Computed values

vdW-DF3-opt2 gives Ti substituting for Ta in Ta2CoAl3 (R-3m) (1 in 8) a density of states within about 0.4 eV of the Fermi level of 0.810 states/eV per atom.